DFT results

formula  system  method  remark  optical effective mass of the conduction electrons [m_e]  ωp (unscreened) [eV]
Sn-substituted β-Ga₂O₃ (C2/m, Sn on Ga sites, Sn/(Sn+Ga) = 8.33 at.%, 3.2×10²¹ cm⁻³)  periodically repeated neutral dopants, site with 6 O neighbors and point symmetry m, r2SCAN lattice constants of the pristine host, no SOC  DFT-r2SCAN  the same calculation in HSE06 missed its lab check  0.609  2.68
ZnO (P63mc) with Mo on 2.08% of the Zn sites (8.8×10²⁰ cm⁻³)  periodic array of neutral dopants, at the undoped r2SCAN lattice, no spin-orbit coupling  DFT-r2SCAN  the same calculation in HSE06 missed its lab check  0.543  2.12
P63mc 4H-SiC with 6.25% Sb occupancy of the Si sublattice (3.0×10²¹ cm⁻³)  periodic neutral impurity centers of 3m symmetry, pseudo-cubic site with a first shell of 4 C, pristine r2SCAN lattice vectors, non-SOC calculation  DFT-r2SCAN  the same calculation in HSE06 missed its lab check; another form is close in energy, and other methods may prefer it  0.521  2.83
P42/mnm phase of SnO₂ containing 1.1×10²¹ arsenic atoms per cm³ in place of 4.17% of its tin atoms  periodically repeated neutral dopants, lattice constants fixed at the undoped r2SCAN values, no SOC  HSE06 on r2SCAN geometries  this method missed its lab check  0.393  2.01
ZnO (space group P63mc) doped with 2.6×10²¹ cm⁻³ Si (6.25% of the Zn sublattice)  periodically repeated neutral dopants, lattice constants fixed at the undoped r2SCAN values, no SOC  HSE06 on r2SCAN geometries  this method missed its lab check  0.658  3.33
Br-doped 2H-MoSe₂ (P63/mmc) with 1.56% of Se sites substituted (5.0×10²⁰ cm⁻³)  periodically doped bulk layered solid, neutral dopants, cell held at the pristine r2SCAN+rVV10 size and shape, no spin-orbit interaction  r2SCAN on r2SCAN+rVV10 geometries  the same calculation in HSE06 missed its lab check; the mass is rough, as the band is strongly mixed; the sampled k-points may miss some valleys  0.746  0.966
GaN (space group P63mc) doped with 2.7×10²¹ cm⁻³ Ge (6.25% of the Ga sublattice)  periodically repeated neutral dopants, lattice constants fixed at the undoped r2SCAN values, no SOC  HSE06 on r2SCAN geometries  this method missed its lab check  0.586  2.54
InGaZnO4 (R3m) with Sn on 25% of the Ga sites (3.1×10²¹ cm⁻³)  crystal with Ga and Zn in separate layers, periodic array of neutral dopants, at the undoped r2SCAN lattice, no spin-orbit coupling  HSE06 on r2SCAN geometries  this method missed its lab check  0.638  2.58
SiGe (F-43m) with Bi on 3.12% of the Ge sites (7.3×10²⁰ cm⁻³)  ordered alloy, periodic array of neutral dopants, at the undoped r2SCAN lattice, no spin-orbit coupling  TASK on r2SCAN geometries  the same calculation in HSE06 missed its lab check; the mass is rough, as the band is strongly mixed  0.345  1.71
ZnO (space group P63mc) doped with 1.2×10²¹ cm⁻³ Ge (2.78% of the Zn sublattice)  periodically repeated neutral dopants, lattice constants fixed at the undoped r2SCAN values, no SOC  TASK on r2SCAN geometries  the same calculation in HSE06 missed its lab check  0.548  2.43
ZnO (space group P63mc) doped with 2.6×10²¹ cm⁻³ H (6.25% of the O sublattice)  neutral dopant in a 3m configuration, repeated periodically, cell clamped at the dopant-free r2SCAN lattice, SO coupling ignored  DFT-r2SCAN  the same calculation in HSE06 missed its lab check; another form is close in energy, and other methods may prefer it; the mass is rough, as the band is strongly mixed  1.14  1.79
In2O3 (Ia-3) with Nb on 6.25% of the In sites (1.9×10²¹ cm⁻³)  periodic array of neutral dopants, site beside 6 O, at the undoped r2SCAN lattice, site symmetry 2, no spin-orbit coupling  TASK on r2SCAN geometries  the same calculation in HSE06 missed its lab check; another form is close in energy, and other methods may prefer it; the mass is rough, as the band is strongly mixed  0.587  2.12
F-43m 3C-SiC with As impurities filling 3.12% of the C sites (N_As = 1.5×10²¹ cm⁻³)  periodically repeated neutral dopants, lattice constants fixed at the undoped r2SCAN values, no SOC  HSE06 on r2SCAN geometries  this method missed its lab check  0.351  2.44
InGaZnO₄ (R3m) containing 3.1×10²¹ cm⁻³ of Zr_Zn defects (25% of Zn sites)  periodically doped crystal, Ga and Zn segregated by layer, neutral dopants, cell held at the pristine r2SCAN size and shape, no spin-orbit interaction  TASK on r2SCAN geometries  the same calculation in HSE06 missed its lab check  0.831  3.19
InAs (F-43m) with Sn on 3.7% of the In sites (6.6×10²⁰ cm⁻³)  periodic array of neutral dopants, at the undoped r2SCAN+rVV10 lattice, no spin-orbit coupling  HSE06 on r2SCAN geometries  this method missed its lab check; the sampled k-points may miss some valleys  0.235  1.96
c-Ge (Fd-3m) at a substitutional P doping level of 8.1×10²⁰ cm⁻³ (atomic fraction 1.85%)  periodically repeated neutral dopants, lattice constants fixed at the undoped r2SCAN values, no SOC, L-point conduction band edge  DFT-r2SCAN  the same calculation in HSE06 missed its lab check; the sampled k-points may miss some valleys  0.184  2.47
I-substituted β-Ga₂O₃ (C2/m, I on O sites, I/(I+O) = 2.78 at.%, 1.6×10²¹ cm⁻³)  periodic array of neutral dopants, site beside 3 Ga (1 of them tetrahedral), at the undoped r2SCAN lattice, no spin-orbit coupling  LAK on r2SCAN geometries  the same calculation in HSE06 missed its lab check; forms that distort the whole host were lower  0.482  2.13
GaAs (space group F-43m) doped with 8.1×10²⁰ cm⁻³ Sn occupying 3.7% of the Ga sublattice  periodically repeated neutral dopants, lattice constants fixed at the undoped r2SCAN values, no SOC  TASK on r2SCAN geometries  the same calculation in HSE06 missed its lab check; the mass is rough, as the band is strongly mixed; the sampled k-points may miss some valleys  0.228  2.22
InP (space group F-43m) doped with 7.3×10²⁰ cm⁻³ Se occupying 3.7% of the P sublattice  periodic dopant array, charge state q = 0, cell fixed to the undoped r2SCAN+rVV10 lattice, no SOC  HSE06 on r2SCAN geometries  this method missed its lab check; the sampled k-points may miss some valleys  0.277  1.90
InP (space group F-43m) doped with 7.3×10²⁰ cm⁻³ Si occupying 3.7% of the In sublattice  periodic dopant array, charge state q = 0, cell fixed to the undoped r2SCAN+rVV10 lattice, no SOC  DFT-r2SCAN  the same calculation in HSE06 missed its lab check; the band is ill-defined at some k-points; the sampled k-points may miss some valleys  0.260  1.96
InGaZnO₄ (R3m) containing 3.1×10²¹ cm⁻³ of H_O defects (6.25% of O sites)  crystal with Ga and Zn in separate layers, periodic array of neutral dopants, site beside 1 Ga and 3 Zn, at the undoped r2SCAN lattice, no spin-orbit coupling  TASK on r2SCAN geometries  the same calculation in HSE06 missed its lab check  0.832  2.25
InAs (F-43m) with S on 3.7% of the As sites (6.6×10²⁰ cm⁻³)  periodic array of neutral dopants, at the undoped r2SCAN+rVV10 lattice, no spin-orbit coupling  DFT-r2SCAN  the same calculation in HSE06 missed its lab check; the sampled k-points may miss some valleys  0.246  1.92
P63mc 4H-SiC with 6.25% P occupancy of the Si sublattice (3.0×10²¹ cm⁻³)  periodic neutral impurity centers of 3m symmetry, pseudo-cubic site with a first shell of 4 C, pristine r2SCAN lattice vectors, non-SOC calculation  TASK on r2SCAN geometries  the same calculation in HSE06 missed its lab check; another form is close in energy, and other methods may prefer it  0.504  2.88
4H-SiC (P63mc) with As on 2.08% of the C sites (1.0×10²¹ cm⁻³)  periodic array of neutral dopants, site beside 4 Si (hexagonal), at the undoped r2SCAN lattice, site symmetry 3m, no spin-orbit coupling  DFT-r2SCAN  the same calculation in HSE06 missed its lab check; another form is close in energy, and other methods may prefer it  0.441  1.77
Se-doped GaAs (F-43m, 6.25% of As sites substituted, 1.4×10²¹ cm⁻³)  periodically repeated neutral dopants, lattice constants fixed at the undoped r2SCAN values, no SOC  DFT-r2SCAN  the same calculation in HSE06 missed its lab check; the sampled k-points may miss some valleys  0.240  2.81
InGaZnO₄ (R3m) containing 3.1×10²¹ cm⁻³ of Ge_Ga defects (25% of Ga sites)  periodically doped crystal, Ga and Zn segregated by layer, neutral dopants, cell held at the pristine r2SCAN size and shape, no spin-orbit interaction  TASK on r2SCAN geometries  the same calculation in HSE06 missed its lab check  0.644  2.56